AgCuB2C8N8 [F-43m]; DFT-r2SCAN (remark: doubtful: the cell and its end members may not have kept one structure); mixing energy relative to CuBC4N4 and AgBC4N4 in the P-43m structure 24.29 meV atom⁻¹